Calculations on a Si DB backed by three C atoms near the 4H-SiC(0001)/Al<sub>2</sub>O<sub>3</sub> interface (0.8 Å into the 4H-SiC from interface 1, the Si face, (0001), of 4H-SiC against Al2O3, total charge 0, reaction: Si• + NH3 → Si-NH2 + H) with RPBE (remark: one path at one site in one model; an end point may not be fully relaxed; the path dips below its start; not checked against measurements) yield an energy of the initial state relative to the neutral dangling bond alone and NH3 in the gas of 1.25 eV.